| Compound | Space group | System | Functional | Remark | Energy of formation [eV] |
|---|---|---|---|---|---|
| CaSbAsO6 | P312 | neutral O vacancy, 27-atom cell, from the pure elements | MACE-MPA-0 (machine-learned potential) | - | 3.67 |
| YNaAsBr | P4/mmm, #123 | neutral Vac(Br), vs. pure elements, 32 atoms/cell | PBEsol | - | 3.87 |
| Ti3MoAl8 | Amm2 | neutral C interstitial, 36-atom cell, from the pure elements | MS2 | doubtful: it includes the strain energy of another functional's geometry | 0.42 |
| antiperovskite Li3OBr | Pm-3m, #221 | neutral Vac(O), vs. pure elements, 40 atoms/cell | LDA | doubtful: it includes the strain energy of another functional's geometry | 6.79 |
| Hf3Al4C6 | R-3m, #166 | neutral Vac(Hf) (site 2 of 2), vs. pure elements, 52 atoms/cell | PBEsol | - | 9.81 |
| Cd3Se2Te | Cmc2_1, #36 | neutral Se(Cd) (next to 3 Se and 1 Te), vs. pure elements, 36 atoms/cell | PBEsol | - | 2.39 |
| WMoN2 | P3m1 | neutral C interstitial, 32-atom cell, from the pure elements | r²SCAN | - | 7.94 |
| Hf4CNS2 | P-3m1, #164 | neutral Vac(N), vs. pure elements, 32 atoms/cell | SevenNet-l3i5 (machine-learned potential) | - | 3.10 |